We ran PBEsol, harmonic on trigonal NaBaLaCl6 in P3, #143 and found that its minimum PBEsol ω_opt at Γ (< 0 if imaginary) is 64 1/cm, its PBEsol maximum zone-center phonon frequency without the nonanalytic term is 227 1/cm, its min ωph(q) over cell-doubling q (PBEsol, < 0 if imaginary) is 39 1/cm, its most negative phonon frequency (PBEsol, 0 if no imaginary modes) is 0 1/cm, its PBEsol highest phonon frequency ω_max is 238 1/cm and its PBEsol mean phonon frequency ⟨ω⟩ is 138 1/cm.
We ran hybrid DFT (HSE06) on orthorhombic PdPt3S4 in Cmmm, #65 and found that its computed smallest valence-to-conduction band separation at the same k-point is 1.45 eV.
We ran DFT (r2SCAN) on tetragonal LaAgO2 in I41/amd, #141 and found that its theoretical density is 6.91 g/cm^3, its decomposition energy ΔEd (compound minus competing phases) is 88 meV atom⁻¹ and its energy of cohesion is 5.42 eV per atom.
We ran r2SCAN, from the optical spectrum on tetragonal RbPt4Si4 in I4/m, #87 and found that its free-carrier plasma energy is 3.22 eV.
When tetragonal Pd5TlSe in P4/mmm, #123 is calculated with r2SCAN+rVV10, the theoretical density is 11.65 g/cm^3, the energy of cohesion is 4.16 eV per atom and the D(EF) is 0.442 per eV per atom.
We ran r2SCAN+rVV10, for the best-conducting or the mean polarisation on Ca2InN in Cmcm and found that its lowest plasmon resonance energy (max-conductivity or avg. polarization) is 11.19 eV.
When trigonal Zr5Os in P-3m1, #164 is calculated with a learned potential, which relaxed it where DFT didn't, the average atomic volume at the MLIP-relaxed geometry is 20.40 Å3/atom, the E_form (relaxed and evaluated with an ML potential) is -0.090 eV per atom and the ML-predicted energy above hull at the ML-relaxed geometry is 107 meV atom⁻¹.
We ran DFT (r2SCAN) on SrPt3P in P4/nmm and found that its formation energy is -0.94 eV per atom.